Computed values

Crystal & Space group & Case & Theory & Remark & Result \\
\hline
wurtzite GaN & P63mc & P on N's site next to a vacancy of Ga, net spin 1 μB at charge -2 and 0 μB at charge -3 & r2SCAN & the same atoms are lower as another defect; one charge would lose its carrier to a band & ΔQ (-2/-3) 1.58 amu^½ Å; max. atomic displacement, -2/-3 0.15 Å \\
HfZrO₄ & Pc, #7 & vacancy–Si complex (V_O–Si_Hf), 2Hf+1Zr-coordinated O site (mean 2.11 Å), net spin polarization 0 μB in the +2 charge state and 1 μB in the +1 charge state & HSE06 & one charge is never the lowest (negative U) & ΔQ (+2/+1) 3.69 amu^½ Å; max. atomic displacement, +2/+1 0.29 Å \\